Computed values

[DFT (PBEsol)] cubic PtKF3 [#221]: lowest optical phonon at the zone centre (negative if imaginary) = 51.61 cm⁻¹
[r2SCAN meta-GGA] rhombohedral GaInSc2O6 [#146], -0.75% axial strain in the [11-20] direction: lattice constant a = 5.304 Å, lattice constant c = 14.23 Å, density = 5.351 g/cm³, mean distance to the nearest neighbour = 2.024 Å, shortest distance from Sc to its first shell of neighbours = 2.049 Å, longest distance from Sc to its first shell of neighbours = 2.200 Å
[DFT (PBEsol)] tetragonal Ba2PH [#129]: volume = 26 Å³ per atom
[PET-OMat-S (machine-learned potential)] Ni3Bi [I4/mmm]: elastic constant C44 = 40.15 GPa, Poisson's ratio (Hill average) = 0.387, longitudinal speed of sound in a polycrystal = 4.082 km/s, transverse speed of sound in a polycrystal = 1.752 km/s, elastic Debye temperature = 244.7 K